OH on acac-precovered Ir(111) (1.9 acac/nm²), 1.61 nm² cell, acac: acetylacetonate by RPBE//rev-vdW-DF2 (remark: the same calculation in rev-vdW-DF2 missed its lab check on clean surfaces; the clean surface's cell may differ in width) → shift in adsorption energy vs. the clean surface (positive if weaker) -0.13 eV
Rh(acac)(cod) adsorbed on Rh(211) precovered with 5.6 Al per nm², 1.78 nm² cell, acac: acetylacetonate, cod: 1,5-cyclooctadiene by RPBE//rev-vdW-DF2 (remark: the same calculation in rev-vdW-DF2 missed its lab check on clean surfaces; it may split as it lands; the clean surface was searched harder than the layer) → shift in adsorption energy vs. the clean surface (positive if weaker) -0.24 eV
ScI3 on the Al/Sc-terminated (111) surface of Al3Sc at an initial C2H5 coverage of 5.2 nm⁻², in-plane cell area 1.16 nm² by optB88-vdW//rev-vdW-DF2 (remark: the same calculation in rev-vdW-DF2 missed its lab check on clean surfaces; it binds differently on the clean surface) → shift in adsorption energy vs. the clean surface (positive if weaker) 2.06 eV
N2H4 adsorbed on Mo(110) precovered with 2.3 acac per nm², 1.75 nm² cell, acac: acetylacetonate by RPBE//rev-vdW-DF2 (remark: the same calculation in rev-vdW-DF2 missed its lab check on clean surfaces; the layer has a lower arrangement that the search missed; the clean surface's cell may differ in width) → shift in adsorption energy vs. the clean surface (positive if weaker) 0.32 eV
SiHI2 on nickel-terminated δ-Ni2Si(100) (axes b < a < c) with a pre-existing iodine coverage of 5.7 atoms per nm², in-plane cell area 1.05 nm² by RPBE//rev-vdW-DF2 (remark: the same calculation in rev-vdW-DF2 missed its lab check on clean surfaces; an adsorbed state may be short-lived) → shift in adsorption energy vs. the clean surface (positive if weaker) 2.15 eV
dmap adsorbed on Al/Ni-terminated NiAl(110) precovered with 2.4 dmap per nm², 1.64 nm² cell, dmap: 1-dimethylamino-2-propoxide by RPBE//rev-vdW-DF2 (remark: the same calculation in rev-vdW-DF2 missed its lab check on clean surfaces; the layer rearranges into a higher form than its reference, and a lower one may exist; the layer has a lower arrangement that the search missed; the clean surface's cell may differ in width) → shift in adsorption energy vs. the clean surface (positive if weaker) 0.80 eV
SiH3SiH2 adsorbed on Si-terminated Mo3Si(110) precovered with 14.8 Si per nm², 1.35 nm² cell by rev-vdW-DF2 (remark: this method missed its lab check on clean surfaces; an adsorbate has partly split; the layer has a lower arrangement that the search missed) → shift in adsorption energy vs. the clean surface (positive if weaker) 1.25 eV
adsorbed H2 on Me-amd-precovered (3.1 nm⁻²) Ru(0001), 1.59 nm² cell, Me-amd: N,N'-dimethylacetamidinate by optB88-vdW//rev-vdW-DF2 (remark: the same calculation in rev-vdW-DF2 missed its lab check on clean surfaces; an adsorbed state may be short-lived; it may split as it lands; the clean surface's cell may differ in width) → shift in adsorption energy vs. the clean surface (positive if weaker) 0.20 eV
CoCl2(ads) on (Al,Co)-terminated CoAl(110) with Cl preadsorbed at 6.6 nm⁻², in-plane cell area 0.91 nm² by optB88-vdW//rev-vdW-DF2 (remark: the same calculation in rev-vdW-DF2 missed its lab check on clean surfaces; it may split as it lands) → shift in adsorption energy vs. the clean surface (positive if weaker) 0.94 eV
Ni(CO)4 on the Ni/Si-terminated (111) surface of NiSi at an initial CO coverage of 6.9 nm⁻², in-plane cell area 1.16 nm² by r2SCAN+rVV10//rev-vdW-DF2 (remark: the same calculation in rev-vdW-DF2 missed its lab check on clean surfaces; the surface itself rearranges; an adsorbed state may be short-lived; it binds differently on the clean surface) → shift in adsorption energy vs. the clean surface (positive if weaker) 0.95 eV
SiH2I2 adsorbed on Si-terminated NbSi2(10-12) precovered with 9.1 Cl per nm², 1.53 nm² cell by r2SCAN+rVV10//rev-vdW-DF2 (remark: the same calculation in rev-vdW-DF2 missed its lab check on clean surfaces; the surface itself rearranges; the layer rearranges into a lower form than its reference; it may split as it lands; an adsorbate has partly split; an adsorbed state may be short-lived; the layer has a lower arrangement that the search missed; the search may have missed a lower arrangement of the layer; may include a further rebuilding of the surface; it binds differently on the clean surface) → shift in adsorption energy vs. the clean surface (positive if weaker) 1.21 eV
AlH(CH3)2 adsorbed on Al-terminated RuAl(100) precovered with 1.9 chd per nm², 1.61 nm² cell, chd: 1,3-cyclohexadiene by optB88-vdW//rev-vdW-DF2 (remark: the same calculation in rev-vdW-DF2 missed its lab check on clean surfaces; the clean surface's cell may differ in width) → shift in adsorption energy vs. the clean surface (positive if weaker) -0.10 eV
SiH3 adsorbed on Si-terminated tetragonal WSi2(112) precovered with 4.0 N(CH3)2 per nm², 1.24 nm² cell by rev-vdW-DF2 (remark: this method missed its lab check on clean surfaces; an adsorbed state may be short-lived) → shift in adsorption energy vs. the clean surface (positive if weaker) 0.41 eV
SiHCl3 adsorbed on Si-terminated TaSi2(10-12) precovered with 3.9 N(CH3)2 per nm², 1.53 nm² cell by r2SCAN+rVV10//rev-vdW-DF2 (remark: the same calculation in rev-vdW-DF2 missed its lab check on clean surfaces; an adsorbed state may be short-lived) → shift in adsorption energy vs. the clean surface (positive if weaker) 0.06 eV
MoCl4 on tetragonal MoSi2(112), Si-terminated, precovered with N(CH3)2 (4.0 nm⁻²), in-plane cell area 1.24 nm² by optB88-vdW//rev-vdW-DF2 (remark: the same calculation in rev-vdW-DF2 missed its lab check on clean surfaces; the surface itself rearranges; a bond is so stretched that an adsorbate may be little more than its pieces; the layer rearranges into a higher form than its reference, and a lower one may exist; an adsorbed state may be short-lived; it may split as it lands) → shift in adsorption energy vs. the clean surface (positive if weaker) 2.02 eV
SiH3 on CoSi(100) (Co/Si termination) precovered by 1,4-diisopropyl-1,4-diazabutadiene at 0.6 per nm², 1.56 nm² cell, iPr-dad: 1,4-diisopropyl-1,4-diazabutadiene by RPBE//rev-vdW-DF2 (remark: the same calculation in rev-vdW-DF2 missed its lab check on clean surfaces; the clean surface's cell may differ in width) → shift in adsorption energy vs. the clean surface (positive if weaker) -0.07 eV